Calculated properties

## gas-phase reaction Al(CH3CH(CH3)O)(CH3)2 + B(OH)(OSiH3)2 → Al(OB(OSiH3)2)(CH3)2 + CH3CH(CH3)OH, second reactant: a molecular model of boron's hydroxyl; surface modeled: silica
r²SCAN-D4//ωB97X-D3(BJ) results
remark: not checked against measurements; the pair has a much lower bound form, so the molecule may stay on the site instead; the new group bends back onto the metal, which a surface may not allow
reaction enthalpy at 298 K: -16.5 kJ/mol

## GaN (P63mc), Mn on Ga's site at the threading screw (c-type) dislocation, Burgers vector [0001], line along [0001], lowest core structure found, one defect per 10.4 Å of line
HSE06 on r²SCAN geometries results
remark: not checked against measurements
most stable charge state (at the core, Fermi level at mid-gap): 1 e
most stable charge state (in the bulk, Fermi level at mid-gap): 0.00 e
transition level above the bulk valence band (+1/0, at the core): 1.86 eV
transition level above the bulk valence band (0/-1, at the core): 2.07 eV
transition level above the bulk valence band (+2/+1, in the bulk): 0.45 eV
transition level above the bulk valence band (+1/0, in the bulk): 0.85 eV

## ligand substitution [Sn(H₂O)₅]²⁺ + H₂PO₄⁻ ⇄ [Sn(H₂PO₄)(H₂O)₄]⁺ + H₂O in aqueous medium, ligand, in any protonation state: phosphate
ωB97M-V/SMD//B3LYP-D4 with no outer waters results
remark: this method missed its lab check; the method's mean absolute error on like measurements is 8.1 log units
log10 of the binding constant at 25 °C: 7.9
standard Gibbs energy of reaction at 25 °C: -45.3 kJ/mol

## Si(100)-(2×1):F with one F on each dimer atom, etch step F(g) → F (on its neighbour Si), with the surface's Si-Si parted (the first reaction of F• near the Si-Si back bond of (*Si)2SiF2; once the site has reacted with 1 F2), simulation cell with a 1.18 nm² cross-section parallel to the surface
r²SCAN+rVV10 results
length of the new Si-F bond in the product: 1.65 Å

## the reaction SiH3CH2CHCH2* → CH2CHCH2* + SiH3* on Ni-terminated δ-Ni2Si(100) (axes b < a < c)
rev-vdW-DF2 results
remark: the barrier may be too low, as DFT didn't follow the whole path; it probably has a faster way to split
C-Si distance in the transition state (breaking bond): 2.81 Å
magnitude of the transition state's imaginary frequency (rigid slab): 146 cm-1
net Bader charge on the adsorbate in the transition state: -0.32 e
zero-point correction to the forward barrier: -0.07 eV

## a-InGaZnO (In:Ga:Zn = 1:2:1), O atom (neighbours Ga at 1.83 Å (which has 5 O), Zn at 1.86 Å (4 O), Zn at 2.00 Å (5 O)), quenched, defect-free, sample ID 4, 1 eV broadening applied, energy calibrant: measured ZnO peak
r²SCAN with half a core hole results
remark: not checked against measurements; a learned potential made the glass
peak cross-section of the O K-edge absorption (1st of 2 peaks): 1.29 Mb
peak cross-section of the O K-edge absorption (2nd of 2 peaks): 0.60 Mb

## sublimation 1/2 Ga2(tBu)2(NEtMe)2Cl2(s) → GaC7ClH17N(g), hypothetical molecular crystal isostructural with its aluminum counterpart, space group P4̄21c, 4 formula units per primitive cell
rev-vdW-DF2 results
remark: this method missed its lab check on differences between like compounds; this functional's sublimation energies depend on the pseudopotentials
static sublimation energy (no vibrations): 158.0 kJ/mol
sublimation enthalpy at 298 K (estimated as the static energy minus 2RT): 153.0 kJ/mol

## titanium-doped HfO₂ in the polar Pca2_1 phase, Ti on 6.25% of cation sites, +3% biaxial strain relative to the polar phase's (111) plane, lowest-energy orientation for this phase, one Hf₃₀Ti₂O₆₄ SQS cell
r²SCAN+rVV10 results
remark: not checked against measurements
shortest edge of the pseudocubic cell: 5.060 Å
middle edge of the pseudocubic cell: 5.072 Å
longest edge of the pseudocubic cell: 5.317 Å

## non-crystalline Ga-Zn oxide of metal composition Ga:Zn = 2:1, O atom (bonded to 2 Ga and 2 Zn; 2.63 Å from the defect) at an O vacancy (charge 0; the missing O was bonded to 3 Ga; nearest metals Ga at 1.6 Å, Ga at 1.7 Å, Ga at 2.4 Å, Ga at 2.8 Å and Zn at 3.1 Å)
r2SCAN meta-GGA results
remark: not checked against measurements; a learned potential made the glass; includes a lasting rearrangement of the glass; with the core hole its sign may differ
initial-state O 1s binding-energy shift (relative to its element's mean in the defect-free film): -0.50 eV
initial-state O 1s binding-energy shift (relative to the same atom without the defect): -0.08 eV

## wurtzite-type GaN with beryllium substituted on 8.33% and zirconium on 8.33% of the cation sites, σ = 0, single SQS configuration, Ga₄₀Be₄Zr₄N₄₈
r²SCAN+rVV10 results
mean Born effective charge of N (perpendicular to c): -2.69 e
mean Born effective charge of N (along c): -2.86 e

## baddeleyite-type hafnia, defect pair of a C atom occupying an O lattice site and a S atom occupying an O lattice site, charge state +4, 3-fold coordinated O site, C1 symmetry
HSE06 at r²SCAN's lattice results
mean distance from C to 2 O neighbours (for the defect's C): 1.308 Å

## YPtSn (Pnma), r2SCAN structure, axes b < a < c
r²SCAN + Boltzmann transport with a constant mean free path results
remark: not checked against measurements
transverse orbital magnetoresistance Δρ/ρ (averaged over three axes, with field times mean free path at 100 T nm): 2.4 %
transverse orbital magnetoresistance Δρ/ρ (averaged over three axes, with field times mean free path at 1000 T nm): 53 %
longitudinal orbital magnetoresistance Δρ/ρ (averaged over three axes, with field times mean free path at 100 T nm): 1.4 %
longitudinal orbital magnetoresistance Δρ/ρ (averaged over three axes, with field times mean free path at 1000 T nm): 27 %

## cobalt disilicide (CoSi₂), close-packed step with a triangular microfacet (type B) between (111) terraces, CaF₂ structure, non-reconstructed, from vicinal (331) with monolayer steps separated by 7.6 Å terraces, complete Si–Co–Si sandwich on top, step-edge termination with the third lowest PBEsol energy midway between the Si-rich and Co-rich limits, fewest neighbors on Co (4), 1 fewer Si per edge repeat than bulk and terraces account for
RPBE on rescaled PBEsol geometries results
remark: the same calculation in r2SCAN+rVV10 missed its lab check
step formation energy per period (chemical potentials midway between the pure elements' limits): 1241 meV
step formation energy per length (chemical potentials midway between the pure elements' limits): 325.9 meV/Å
step formation energy per period (Co-rich, at pure Co's chemical potential): 923 meV
step formation energy per period (Si-rich, at pure Si's chemical potential): 1559 meV

## an As dangling bond (backed by two Ga) near the interface of Al2O3 on As-terminated GaAs(001), 0.7 Å into the GaAs from interface 1, the upper As-terminated (001) face of GaAs against Al2O3, total charge +1, reaction: As-H + H on an anion → bare As + H2
HSE06 + transition-state theory with a kT/h prefactor results
remark: one path at one site in one model; the bonds that change differ from those named; not checked against measurements
log10 of the zero-point-corrected reverse rate per second (at 125 °C): -13.4
log10 of the zero-point-corrected reverse rate per second (at 400 °C): -2.4

## phosphorus–iodine neutral-atom pair in isolation, most stable electronic state found, E = 0 for the dissociated atoms
scalar-relativistic CCSD(T) results
remark: not checked against measurements
interaction energy (1 Å apart): 145.0 eV
interaction energy (1.1 Å apart): 99.81 eV
interaction energy (1.2 Å apart): 68.82 eV
interaction energy (1.3 Å apart): 46.75 eV
interaction energy (1.4 Å apart): 30.94 eV
interaction energy (1.5 Å apart): 19.78 eV

## wurtzite AlN with Ca on 16.7% of the cation sites and Hf on 16.7% of the cation sites, (0001) film at -3% biaxial strain, one quasi-random Al32Ca8Hf8N48 cell
DFT-LDA results
remark: not checked against measurements
static permittivity perpendicular to c (at fixed strain): 10.09
static permittivity along c (at fixed strain): 11.68

## acid dissociation [Pb(OH)₂(H₂O)₂] ⇌ [Pb(OH)₃]⁻ + H₂O + H⁺ in aqueous solution
r²SCAN-D4/SMD//B3LYP-D4 with 12 explicit outer waters results
remark: the same calculation in ωB97M-V/SMD missed its lab check; the method's mean absolute error on like measurements is 2.6 log units
pKa at 25 °C: 9.6

## Sn adatom on a free-standing 1H-WS₂ monolayer containing a single top-layer S vacancy
r²SCAN+rVV10 results
remark: not checked against measurements; assumes that the spin changes freely
barrier to pass through the sheet from where it lands (from above): 8.17 eV
barrier to pass through the sheet from where it lands (from below): 6.22 eV

## electron-impact cracking of AlH₂(SiH₃) gas to AlH(SiH₃)⁺ + H + 2e⁻
PBE0-D3(BJ)//ωB97X-D3(BJ) results
remark: not checked against measurements
thermochemical threshold energy at 0 K: 10.00 eV

## W/a-HfO₂/W metal–insulator–metal (MIM) stack with (110) electrode faces, IF2
LAK results
remark: one small model of the interface; the same calculation in HSE06 failed its lab check on electron barriers
hole barrier from the Fermi level to the oxide's VBM: 3.39 eV

## the reaction AlH(CH3)2Cl* + RuCl(CO)3* → Al(CH3)2Cl* + RuHCl(CO)3* on Al-terminated RuAl(100)
r²SCAN+rVV10//rev-vdW-DF2 results
remark: this method puts whole depositions too far uphill
reaction energy (each species adsorbed separately): 0.45 eV

## amorphous InGaZnO4 of low density (5.53 g/cm³), O atom (bonded to 2 In and 1 Ga at 1.83 to 2.11 Å), defect-free, quenched sample 2
r²SCAN with semicore states results
remark: such values missed their lab check; a learned potential made the glass
quadrupole coupling C_Q of ¹⁷O: 5.47 MHz

## gas-phase dissociative electron attachment e⁻ + MoEtCl3 → MoEtCl2 + Cl⁻
ωB97M-V//ωB97X-D3(BJ) results
remark: not checked against measurements
thermochemical threshold energy at 0 K: 0.12 eV

## an extra Tl atom in amorphous SiO2, charge +1, mean over cells
HSE06 on r²SCAN geometries results
remark: the same calculation in r2SCAN missed its lab check; a learned potential made the glass
barrier to migrate 10 Å from its lowest site: 0.93 eV